Calculations on Ti4Sn11WO32 in Fmm2, orthorhombic with r2SCANh yield an energy of formation of -2.22 eV/atom.